Calculated properties

Crystal; System; Method; Remark; ¹⁷O quadrupole coupling constant (C_Q) [MHz]
a-InGaZnO4 at a low density of 5.24 g/cm³; O atom (bonded to 2 In and 1 Ga at 1.89 to 2.18 Å), pristine structure from quench run 3; HSE06 on r2SCAN geometries; "such values missed their lab check; a learned potential made the glass"; 4.92